Computed values

DFT-r2SCAN run on amorphous InGaZnO4, In atom (neighbours O at 2.08, 2.09, 2.10, 2.20 and 2.32 Å; nearest metal In at 3.10 Å; 2.28 Å from the defect) at an O vacancy (charge +1; the missing O was bonded to 1 In, 2 Ga and 1 Zn; nearest metals Ga at 1.8 Å, Zn at 2.1 Å, In at 2.3 Å, Ga at 2.3 Å and Ga at 3.4 Å) (remark: a learned potential made the glass; it may ionize in a larger cell; this form is never the stable one in HSE06) finished: s-channel spin population in the atom's projector augmented-wave sphere = 0.014 electrons, p-projected spin density integrated over the atomic PAW sphere = 0.007 electrons, atomic d spin population ρd within the PAW radius = 0.005 electrons